First-principles data

| compound | space group | functional | CIELAB lightness L* | a* value | CIELAB yellow-blue coordinate b* | C* (CIELAB color) |
|---|---|---|---|---|---|---|
| tetragonal Ni5Si3 (nickel silicide) | I4cm | r²SCAN | 77 | 0.00 | 8 | 8 |
| tetragonal ordered SrNi2Sn0.5Ge1.5 | P-4m2 | r²SCAN | 77 | 3 | 14 | 15 |
| trigonal LaGaSi2 (lanthanum gallium silicide) | P-3m1 | r²SCAN | 74 | 4 | -3 | 5 |
| Mg3Au2Zn2P4 | P-3m1 | r²SCAN | 70 | 0.00 | -3 | 3 |
| hexagonal SrPtGe (strontium platinum germanide) | P-6m2 | r²SCAN | 82 | -5 | 3 | 6 |
| tetragonal intermetallic BaMg2Ag2 | I4/mmm | r²SCAN | 88 | -2 | 4 | 4 |
| rhombohedral intermetallic Ni2Zn3 | R-3m | r²SCAN | 76 | 3 | 10 | 10 |
| Sc5Pt2As | I4/mcm | r²SCAN | 71 | 3 | 8 | 9 |
| Zr6RhAu | Pm-3 | r²SCAN | 86 | -2 | 5 | 5 |
| tetragonal intermetallic Ba2Zn3InGa4 | P-4m2 | r²SCAN | 78 | 2 | -2 | 2 |
| tetragonal intermetallic VMnRh4Ga2 | P4/mmm | r²SCAN | 78 | -1 | 4 | 4 |
| tetragonal Ni2PtGe (nickel platinum germanide) | P4/mmm | r²SCAN | 85 | -1 | 5 | 5 |